First-principles data

| compound | symmetry | method | result |
|---|---|---|---|
| IrAg2Cu3 | P2/m | r2SCAN meta-GGA | crystallographic density D_x 11.98 g/cm³; mean nearest-neighbour (NN) spacing 2.572 Å; lattice parameter along the a axis 4.507 Å; cell parameter along the b axis 2.733 Å; cell length c 6.792 Å; β (conventional cell) 97.58 ° |
| La2Mn3CoGe4 | C222 | r2SCAN meta-GGA | crystallographic density D_x 6.808 g/cm³; mean nearest-neighbour (NN) spacing 2.653 Å; lattice parameter along the a axis 5.942 Å; cell parameter along the b axis 10.94 Å; cell length c 5.942 Å; average distance from Mn to its 4 nearest neighbors 2.552 Å |
| chalcopyrite BeSiAs2 | I-42d | r2SCAN meta-GGA | crystallographic density D_x 4.091 g/cm³; mean nearest-neighbour (NN) spacing 2.285 Å; lattice parameter along the a axis 5.338 Å; cell length c 10.65 Å; average distance from Be to its 4 nearest neighbors 2.259 Å |
| Zr6Ga2P | P-62m | r2SCAN meta-GGA | crystallographic density D_x 6.614 g/cm³; mean nearest-neighbour (NN) spacing 2.798 Å; lattice parameter along the a axis 7.461 Å; cell length c 3.738 Å; mean bond length between the Ga site and its 9 nearest neighbours 2.912 Å |
| ZrRuSi | Pnma | r2SCAN meta-GGA | crystallographic density D_x 7.560 g/cm³; mean nearest-neighbour (NN) spacing 2.569 Å; lattice parameter along the a axis 6.509 Å; cell parameter along the b axis 4.094 Å; cell length c 7.267 Å; mean bond length between the Ru site and its 4 nearest neighbours 2.454 Å |
| YCd2 | P6/mmm | r2SCAN meta-GGA | crystallographic density D_x 7.133 g/cm³; mean nearest-neighbour (NN) spacing 2.991 Å; lattice parameter along the a axis 4.887 Å; cell length c 3.530 Å; mean bond length between the Cd site and its 3 nearest neighbours 2.822 Å |
| Nb8CuAg3 | I4mm | DFT (PBEsol) | crystallographic density D_x 9.241 g/cm³; mean nearest-neighbour (NN) spacing 2.779 Å; lattice parameter along the a axis 4.673 Å; cell length c 18.61 Å; average distance from Cu to its 9 nearest neighbors 2.787 Å; average distance from Ag to its 9 nearest neighbors 2.796 Å |
| GaAl2B2N5 | Imm2 | r2SCAN meta-GGA | crystallographic density D_x 4.143 g/cm³; mean nearest-neighbour (NN) spacing 1.756 Å; lattice parameter along the a axis 2.859 Å; cell parameter along the b axis 2.865 Å; cell length c 21.07 Å; mean bond length between the N site and its 4 nearest neighbours 1.782 Å |